formula & system & theory & remark & In 3d binding energy relative to the average for indium in the defect-free film [eV] \\
\hline
amorphous InGaZnO4 of low density (4.75 g/cm³) & In atom (with a share of the trapped electrons; neighbours O at 2.11, 2.18, 2.19 and 2.39 Å; nearest metal In at 2.72 Å; 3.56 Å from the defect) at interstitial H (charge -1; as a hydroxyl; nearest metals Ga at 2.4 Å, Zn at 2.6 Å, In at 2.8 Å, Zn at 3.3 Å and Zn at 3.4 Å) & HSE06 ΔSCF on r2SCAN geometries & not checked against measurements; a learned potential made the glass; metals trap two of the electrons, and in HSE06 such forms are almost never as stable as charge +1; includes a lasting rearrangement of the glass; without the cell's charged background, about 0.2 eV higher per unit of positive charge & -0.60 \\